First-principles data

When Co₄Ir₃ (I4/mmm) is calculated with PET-OMat-S (machine-learned potential), the bulk modulus is 214 GPa.
We ran SevenNet-0 (machine-learned potential) on Zr4AsS5 (C2/m) and found that its bulk modulus is 53 GPa.
When W2MoCrC4 (P-62m) is calculated with PET-OMat-S (machine-learned potential), the bulk modulus is 344 GPa.
When ordered Ta₀.₅Nb₀.₅W (F-43m) is calculated with hybrid DFT (HSE06), the bulk modulus is 259 GPa.
We ran MACE-MPA-0 (machine-learned potential) on Ca4Mg2CoRh3 (C2) and found that its bulk modulus is 53 GPa.
When Ti₄HfN₄ (I4/m) is calculated with DFT (PBEsol), the bulk modulus is 249 GPa.
We ran PET-MAD-S 1.6 (machine-learned potential) on Y4Pt6ZnPdCd4 (Cm) and found that its bulk modulus is 105 GPa.
When HfCoNiIn (F-43m) is calculated with DFT (PBEsol), the bulk modulus is 167 GPa.
We ran SevenNet-0 (machine-learned potential) on V₂TiC (Cmcm) and found that its bulk modulus is 202 GPa.
When CoV₂MnMo₂ (C2/m) is calculated with DFT (PBEsol), the bulk modulus is 262 GPa.
We ran PET-MAD-S 1.6 (machine-learned potential) on In₆Au₂Pd (Immm) and found that its bulk modulus is 68 GPa.
We ran PET-OMat-S (machine-learned potential) on Au₅Rh₃Ti (Imm2) and found that its bulk modulus is 162 GPa.
We ran PBEsol+D3(BJ) on CaLiNaBr₄ (Cm) and found that its bulk modulus is 25 GPa.
We ran MACE-MPA-0 (machine-learned potential) on Mg4La4BiSb3O2 (Amm2) and found that its bulk modulus is 58 GPa.
We ran MACE-MPA-0 (machine-learned potential) on Sc4O5 (I4/m) and found that its bulk modulus is 122 GPa.
We ran PET-MAD-S 1.6 (machine-learned potential) on AlZn₇ (I4/mmm) and found that its bulk modulus is 72 GPa.